At the PET-OMat-S (machine-learned potential) level, RbAgInCl6 in C2 shows a minimum optical phonon frequency ω_min at the Γ point (imaginary modes negative) of 39.49 1/cm.
At the EAM (force field) level, Fe₂PtNi in #166 shows a minimum optical phonon frequency ω_min at the Γ point (imaginary modes negative) of 55.72 1/cm.
According to GGA-PBEsol, MnIrCoAl in F-43m has a minimum optical phonon frequency ω_min at the Γ point (imaginary modes negative) of 192.1 1/cm.
According to Stillinger-Weber (force field), CdHg₂SSe₂ in #36 has a minimum optical phonon frequency ω_min at the Γ point (imaginary modes negative) of 55.01 1/cm.
At the r2SCAN meta-GGA level, MgHfNi2Bi2 in I-42d shows a minimum optical phonon frequency ω_min at the Γ point (imaginary modes negative) of 75.10 1/cm.
At the MACE-MPA-0+D3(BJ) (machine-learned potential) level, BiSbSeTe₂ in #8 shows a minimum optical phonon frequency ω_min at the Γ point (imaginary modes negative) of 38.64 1/cm.
According to MACE-MPA-0 (machine-learned potential), La₆PSb₅ in #12 has a minimum optical phonon frequency ω_min at the Γ point (imaginary modes negative) of 68.71 1/cm.
At the GGA-PBEsol level, YTi₆Sn₄ in #166 shows a minimum optical phonon frequency ω_min at the Γ point (imaginary modes negative) of 67.59 1/cm.
According to GGA-PBEsol, SrIrPdGa₂ in #129 has a minimum optical phonon frequency ω_min at the Γ point (imaginary modes negative) of 53.59 1/cm.
At the GGA-PBEsol level, Mn2IrN in P-6m2 shows a minimum optical phonon frequency ω_min at the Γ point (imaginary modes negative) of 154.3 1/cm.
According to GGA-PBEsol, SrCaAuAg in F-43m has a minimum optical phonon frequency ω_min at the Γ point (imaginary modes negative) of 50.09 1/cm.
According to EAM (force field), CoPt₂Cu in #139 has a minimum optical phonon frequency ω_min at the Γ point (imaginary modes negative) of 96.51 1/cm.